formula, space group, case, method, remark, result
orthorhombic silicon disulfide, -, "Te-on-Si substitution, sublattice concentration 1/16", HSE06+D3, -, unit cell dimension a 5.697 Å; lattice parameter b 10.11 Å; c-axis length 5.583 Å; avg. dopant–NN distance (4 neighbors) 2.477 Å; atomic volume change ΔΩ/Ω_0 3.050 %
hexagonal Mg3Ru2PtSn3(10-10) surface, #189, film thickness 6.5 Å, r²SCAN+SOC, -, workfunction 4.35 eV
orthorhombic InPd4Sb3, #44, -, r²SCAN+rVV10, -, N(E) within ~0.2 eV of E_F 0.420 states/eV per atom
Fe5Ni6Ge, -, "(001) film, about 10 Å thick (on the ordered crystal's own axes), with Co for the outermost Fe", LDA, -, N(E) within ~0.2 eV of E_F 1.134 states/eV per atom; spin polarisation in the vicinity of the Fermi level -57.14 %; highest spin moment of any atom 2.467 Bohr magnetons
tetragonal Ta4N5, #87, -, PET-MAD-S 1.6 (machine-learned potential), -, E_form -1.28 eV atom⁻¹
monoclinic In2Ga4PAs5, #8, "neutral In-site vacancy (next to 2 As and 2 P), 36-atom supercell", r2SCAN, -, mean radial displacement of the defect's first coordination shell (positive outward) -0.215 Å; largest displacement of a host atom 0.331 Å
triclinic Pb7S5Se2(100) surface, #2, film thickness 8.2 Å, WC, doubtful: it includes the strain energy of another functional's geometry, specific surface energy 0.53 J/m2
monoclinic CdPbAsP(010) surface, #9, film thickness 12.9 Å, WC, doubtful: it includes the strain energy of another functional's geometry, specific surface energy 0.57 J/m2
orthorhombic MgHOF, #62, "P-on-O substitution, sublattice concentration 1/8", PBEsol, -, substitutional energy 7.16 eV
AgCu2GaS4, Pmn21, "neutral Cu vacancy, 32-atom cell", optB88-vdW, -, N(E) within ~0.4 eV of E_F 0.720 states/eV per atom
tetragonal Hf4NiGe, #97, "neutral Hf-on-Ni antisite, 24-atom supercell", r2SCAN, -, mean radial displacement of the defect's first coordination shell (positive outward) 0.111 Å; largest displacement of a host atom 0.125 Å
cubic MgSc3O, #221, -, PBEsol, -, N(E) within ~0.4 eV of E_F 0.734 states/eV per atom
Hf3Pd2NiGaAl2, Amm2, -, PET-OMat-S (machine-learned potential), -, average volume per atom 16.8 Å^3/atom
trigonal AlNbCN, #156, "Mo-on-Nb substitution (next to 1 C and 4 N), sublattice concentration 1/12", HSE06, -, N(E) within ~0.4 eV of E_F 0.131 states/eV per atom
tetragonal HfZrTi2Fe4Ir4Ga4, #121, -, TPSS, -, calculated E_gap 0.00 eV
cubic Fr2LiInCl6, #225, "neutral Fr-site vacancy, 30-atom supercell", r2SCAN, "doubtful: the moment doesn't fit the electron count, so bands are partly filled on this k-mesh", total magnetic moment per cell 0.777 Bohr magnetons; highest spin moment of any atom 0.101 Bohr magnetons
tetragonal Ru4FeAl5(110) surface, #123, film thickness 6.3 Å, r2SCAN, doubtful, workfunction 4.79 eV
tetragonal MgTiZn2, #123, "Li-on-Zn substitution, sublattice concentration 1/16", PET-MAD-S 1.6 (machine-learned potential), -, substitutional energy 0.70 eV
beta-lithium iron phosphate, -, "neutral Fe-site vacancy, 28-atom supercell", r2SCAN, -, mean radial displacement of the defect's first coordination shell (positive outward) 0.113 Å; largest displacement of a host atom 0.160 Å
LaSc3Al8, P3m1, "Nb substituting for Sc (next to 12 Al, 1 La and 3 Sc), 1 in 9", r2SCAN, -, substitutional energy 0.74 eV
V2NbMoTe8, Pmm2, "neutral V interstitial, 24-atom cell, from the pure elements", BEEF-vdW, doubtful: it includes the strain energy of another functional's geometry, formation energy 0.23 eV
trigonal Sc2Ir3Ga, #164, "Sn-on-Ga substitution, sublattice concentration 1/6", PBEsol, -, substitutional energy 0.70 eV
tetragonal MnCoTe2, #115, "nanosheet, 3-layer", LDA, "doubtful: the cells may be in different spin or electronic states, so their differences needn't come from the stated change", highest spin moment of any atom 2.623 Bohr magnetons
tetragonal CaHf4Zn5(110) surface, #123, film thickness 7.0 Å, HSEsol, doubtful: it includes the strain energy of another functional's geometry, specific surface energy 1.65 J/m2